First-principles data

Calculations on Si0.53Al0.4Zr0.07O1.8 glass with r²SCAN with HSE06's shift (remark: a learned potential made the glass) yield a calculated band gap energy by the Tauc method of 6.009 eV and a n (λ = 633 nm) of 1.583.